| Crystal | Space group | Functional | Net magnetic moment [μB per atom] |
|---|---|---|---|
| orthorhombic YTaC₂ | Pnma | r2SCAN | 0.0 |
| monoclinic VTeO₄Cl | P2₁ | r2SCAN+D4 | 0.0 |